the gas-phase dissociation SiMe2(OtBu) → SiMe(OtBu) + CH3 was studied in r²SCAN-D4//ωB97X-D3(BJ) (remark: not checked against measurements), where its energy required to break the bond at T = 0 K equals 2.32 eV.
Within r²SCAN+rVV10, pseudomorphic Pb on monolayer MoS2 (remark: this method missed its lab check on wetting) is found to have a formation energy per atom of monolayer 1 relative to the unstrained bulk metal (negative = wetting) of 0.51 eV, a formation energy per atom of monolayer 2 relative to the unstrained bulk metal of 0.09 eV, a formation energy per atom of monolayer 3 relative to the unstrained bulk metal of 0.20 eV, an areal energy cost of depositing the first monolayer from the bulk metal (negative if favorable) of 0.94 J/m^2 and an average energy per atom to desorb the whole first monolayer as free atoms of 2.59 eV.
A Cl atom (in Cl3Hf; bonded to Hf, and to Zr of the surface; accepting an H bond from O) of the adsorbed product of the step O-H* + HfCl4 → O-HfCl3* + HCl on hydroxylated m-ZrO2(001) slab with 7.5 bridge-bonded OH per nm² of surface (coverage 0.93 × 10¹⁴ cm⁻²) was studied in r²SCAN+rVV10 (remark: the product may have lower forms), where its d(Cl–Hf) equals 2.43 Å, its adsorbate–surface Cl–Zr bond length equals 2.90 Å, its H···A contact length of the accepted hydrogen bond (D = O) equals 2.40 Å and its Δz above the uppermost heavy atom of the adsorbate-free surface equals 1.4 Å.
the surface reaction Mo(NH2)I4(ads) + H(ads) → Mo(NH2)I3(ads) + HI(ads) on Mo/N-terminated β-Mo2N(001) was studied in r²SCAN+rVV10//rev-vdW-DF2 (remark: this method puts whole depositions too far uphill; the program warned about an electronic state; close to its periodic image, so may depend on the cell's size), where its reaction energy E_rxn, non-interacting separate adsorbates equals 1.08 eV.
a Ge vacancy near the interface of SiO2 on relaxed Si0.75Ge0.25(001) (Si0.75Ge0.25 side of interface 1, d = 7.9 Å, NN = 1 Ge + 3 Si) was studied in HISS (remark: one site in one model; shallow levels aren't counted), where its q(E_F = E_VBM), Si0.75Ge0.25 equals 1 e and its equilibrium charge state with E_F at the conduction band edge of Si0.75Ge0.25 equals -2 e.
Within r²SCAN+rVV10, titanium-doped Hf0.5Zr0.5O2, monoclinic P21/c polymorph, 6.25% cation-site doping (fully relaxed, single Hf15Zr15Ti2O64 SQS) is found to have a beta angle of the monoclinic unit cell of 99.2 degrees and a volume per cation site of 34.32 Å^3.
Within rev-vdW-DF2, the band of the N-H stretch of hydrogen-bonded NH bonded to two Si (the lower in wavenumber of 2 such; one mode per cell) on NH2/OH/NH-terminated amorphous Si2N2O (1.7, 3.4 and 3.4 groups/nm², respectively) (lateral cell size 1.2 nm²) (remark: not checked against measurements; one small patch, and a learned potential made the glass) is found to have an IR band intensity per simulation cell (electric field along the surface normal) of 12 km/mol.
Within PBEsol on rescaled r²SCAN geometries (VASP), In_Ge at the (111) CTB in Ge (germanium) (Fd-3m, #227) (0 charge state, its own carrier present, heavy-doping regime) (remark: not checked against measurements) is found to have an E_seg at the site nearest the fault plane, negative for binding of -0.032 eV.